MgHg4Te5 (space group R3m, rhombohedral), (010) surface plane, slab thickness = 4.6 Å by r2SCAN meta-GGA → VBM depth below vacuum 5.4 eV
Na6AsPS8 (space group Pm, monoclinic) by DFT-LDA (remark: doubtful: it includes the strain energy of another functional's geometry) → heat of formation -0.8 eV atom⁻¹
Co3Ni2Ag (space group P-6m2, hexagonal), (11-20) surface plane, slab thickness = 3.8 Å by DFT (PBEsol) → total magnetic moment per atom 1.2 Bohr magnetons per atom
Y2Cu3Si (space group Pmm2, orthorhombic) by r2SCAN meta-GGA → lattice parameter a 3.677 angstrom, b-axis length 4.106 angstrom, length of lattice vector c 7.301 angstrom